La2Tc2Cl [P6_3/mmc, no. 194] by r2SCAN+rVV10 → ωp 2.00 eV, r.m.s. Fermi speed 3.07 ×10⁵ m/s, product of resistivity and mean free path 39.4 ×10⁻¹⁶ Ω m², smallest principal plasma frequency 0.50 eV, ωp,max 2.42 eV, product of resistivity and electron mean free path along the most favourable axis 27.2 ×10⁻¹⁶ Ω m²